Computed values

[rev-vdW-DF2] Ti(N(CH3)2)2(HCl)N adsorbed on N/Ti-terminated TiN(100) (remark: some starts fell apart, so it may be short-lived): Ti-Cl bond length of the adsorbed species = 2.84 Å, Cl-H bond length of the adsorbed species = 1.30 Å
[rev-vdW-DF2] Ti(N(CH3)2)2Cl2 adsorbed on Al-terminated γ-TiAl(110): Ti-Cl bond length of the adsorbed species = 2.39 Å